| Compound | Space group | Case | expt. | Functional | Result |
|---|---|---|---|---|---|
| CaU4O13 | P-1 | no spin | - | r2SCAN meta-GGA | theoretical density 7.50 g/cm3; cohesive energy (E_coh) 6.63 eV/atom |
| IrGe4 | P3_121, trigonal | - | - | r2SCAN meta-GGA | theoretical density 9.16 g/cm3; signed distance to the hull of all other phases (positive above) 38 meV/atom; cohesive energy (E_coh) 4.65 eV/atom; total DOS at the Fermi energy 0.23 per eV per atom |
| CrO2Cl2 | Fmm2, orthorhombic | - | - | DFT (PBE) | theoretical density 1.57 g/cm3; signed distance to the hull of all other phases (positive above) -61 meV/atom; cohesive energy (E_coh) 3.93 eV/atom |
| TiAsTe | Immm, orthorhombic | - | - | r2SCAN meta-GGA | theoretical density 6.83 g/cm3; signed distance to the hull of all other phases (positive above) 14 meV/atom; cohesive energy (E_coh) 4.03 eV/atom; total DOS at the Fermi energy 0.12 per eV per atom |
| CaCu2 | Imma | - | - | r2SCAN meta-GGA | theoretical density 5.09 g/cm3; signed distance to the hull of all other phases (positive above) 21 meV/atom; cohesive energy (E_coh) 3.38 eV/atom; total DOS at the Fermi energy 0.36 per eV per atom |
| ZnMnSe2 | P-4m2, tetragonal | - | Zn0.5Mn0.5Se (alloy, wurtzite, P63mc): density = 4.7869 g/cm³ (X-ray density, X-ray diffraction) | r2SCAN meta-GGA | theoretical density 4.85 g/cm3; signed distance to the hull of all other phases (positive above) 9 meV/atom; cohesive energy (E_coh) 3.33 eV/atom |
| AgNiF4 | P2_1/c, monoclinic | - | - | r²SCAN+U | theoretical density 5.35 g/cm3; signed distance to the hull of all other phases (positive above) 23 meV/atom |
| Li2YbPb | Fm-3m, cubic | - | - | r²SCAN+rVV10 | theoretical density 7.96 g/cm3; cohesive energy (E_coh) 2.61 eV/atom; total DOS at the Fermi energy 0.144 per eV per atom |
| ordered Na0.5Li0.5Cl | I-42d, tetragonal | - | - | r2SCAN meta-GGA | theoretical density 1.72 g/cm3; cohesive energy (E_coh) 3.33 eV/atom |
| Yb2FeP2 | Cmc2_1, orthorhombic | - | - | r2SCAN meta-GGA | theoretical density 7.68 g/cm3; cohesive energy (E_coh) 4.20 eV/atom; total DOS at the Fermi energy 0.584 per eV per atom |
| Ca2Eu3Br4F6 | I4mm, tetragonal | - | - | r²SCAN+rVV10 | theoretical density 5.61 g/cm3; signed distance to the hull of all other phases (positive above) 16 meV/atom; cohesive energy (E_coh) 5.03 eV/atom |
| Mn2FeO3F | R-3m, rhombohedral | - | - | r²SCAN+U | theoretical density 4.69 g/cm3; signed distance to the hull of all other phases (positive above) 63 meV/atom |
| Y6NiTl2 | Immm, orthorhombic | - | - | r2SCAN meta-GGA | theoretical density 6.59 g/cm3; signed distance to the hull of all other phases (positive above) 30 meV/atom; cohesive energy (E_coh) 4.07 eV/atom; total DOS at the Fermi energy 0.64 per eV per atom |
| MnVO3 | P-1, triclinic | - | - | r²SCAN+U | theoretical density 4.82 g/cm3; signed distance to the hull of all other phases (positive above) 11 meV/atom |
| thallium monofluoride | I4_1/amd, tetragonal | - | TlF (Pbcm): cohesive energy = 582 kJ/mol (heats of formation); TlF (α): density = 8.36 g/cm³ | r2SCAN meta-GGA | theoretical density 6.52 g/cm3; signed distance to the hull of all other phases (positive above) 29 meV/atom; cohesive energy (E_coh) 3.32 eV/atom |
| CuVSe2 | I-42d | - | - | r2SCAN meta-GGA | theoretical density 5.15 g/cm3; signed distance to the hull of all other phases (positive above) 160 meV/atom; cohesive energy (E_coh) 3.99 eV/atom |
| Li3NiFeO5 | C2, monoclinic | - | - | r2SCAN meta-GGA | theoretical density 4.29 g/cm3; signed distance to the hull of all other phases (positive above) 34 meV/atom; cohesive energy (E_coh) 4.56 eV/atom |
| Sr2NiTaO6 | I4/m, tetragonal | - | - | r²SCAN+U | theoretical density 7.03 g/cm3; signed distance to the hull of all other phases (positive above) 31 meV/atom; total DOS at the Fermi energy 0.09 per eV per atom |
| BaAu2P4 | Fddd | - | - | r2SCAN meta-GGA | theoretical density 6.67 g/cm3; signed distance to the hull of all other phases (positive above) -40 meV/atom; cohesive energy (E_coh) 3.79 eV/atom |
| BaRh6Sb4 | P-6m2 | - | - | r2SCAN meta-GGA | theoretical density 9.95 g/cm3; cohesive energy (E_coh) 4.64 eV/atom; total DOS at the Fermi energy 0.55 per eV per atom |
| thallium(I) orthovanadate | Imm2, orthorhombic | - | - | r²SCAN+rVV10 | theoretical density 8.01 g/cm3; signed distance to the hull of all other phases (positive above) -32 meV/atom; cohesive energy (E_coh) 4.61 eV/atom |
| cobaltosic oxide | Cmmm, orthorhombic | - | Co3O4 (cubic, Fd-3m): density = 6.07 g/cm³ (298 K) | r²SCAN+U+rVV10 | theoretical density 5.87 g/cm3; signed distance to the hull of all other phases (positive above) 167 meV/atom; total DOS at the Fermi energy 0.20 per eV per atom |
| half-Heusler TaIrGe | - | - | - | r2SCAN meta-GGA | theoretical density 13.82 g/cm3; cohesive energy (E_coh) 7.02 eV/atom |
| MnO(OH)·H2O | P21 | - | - | r2SCAN meta-GGA | theoretical density 3.29 g/cm3; signed distance to the hull of all other phases (positive above) 33 meV/atom; cohesive energy (E_coh) 4.07 eV/atom |